First-principles data

Within rev-vdW-DF2, AlH(acac) adsorbed on Al/Ni-terminated NiAl(110) (acac: acetylacetonate) is found to have a shortest Al–Ni bond length between adsorbate and surface of 2.38 Å, a nearest-neighbour distance from adsorbate Al to surface Al of 2.86 Å, a shortest H–Ni bond length between adsorbate and surface of 1.59 Å, a length of the longest C-C bond within the adsorbed species of 1.49 Å, an aluminum–oxygen bond length in the adsorbate of 1.83 Å and a carbon–oxygen bond length in the adsorbate of 1.30 Å.
Ni(111) with adsorbed Al(CH₃)₂ was studied in rev-vdW-DF2 (remark: some starts fell apart, so it may be short-lived), where its shortest Al–Ni bond length between adsorbate and surface equals 2.35 Å, its shortest C–Ni bond length between adsorbate and surface equals 2.08 Å, its largest Al-C bond length inside the adsorbate equals 2.21 Å and its largest C-H bond length inside the adsorbate equals 1.11 Å.